| formula | symmetry | theory | result |
|---|---|---|---|
| TaYS4 | #10 | rVV10 | GH 24.23 GPa; Young's modulus E in the Hill approximation 59.87 GPa; Poisson's ratio νH in the Hill approximation 0.235 |
| AgPt4CoRu2 | #123 | PET-OMat-S (machine-learned potential) | GH 87.21 GPa; Young's modulus E in the Hill approximation 230.0 GPa; elastic constant C11 289.4 GPa; elastic constant C12 187.4 GPa; elastic constant C13 161.6 GPa; elastic constant C33 304.9 GPa |
| Zn4CdO5 | #139 | SevenNet-0 (machine-learned potential) | GH 45.17 GPa; Young's modulus E in the Hill approximation 124.3 GPa; elastic constant C11 236.1 GPa; elastic constant C12 116.1 GPa; elastic constant C13 145.6 GPa; elastic constant C33 220.8 GPa |
| YPtAu4 | F-43m | SevenNet-l3i5 (machine-learned potential) | GH 26.20 GPa; Young's modulus E in the Hill approximation 73.89 GPa; elastic constant C11 170.5 GPa; elastic constant C12 120.4 GPa; elastic constant C44 27.01 GPa; Poisson's ratio νH in the Hill approximation 0.410 |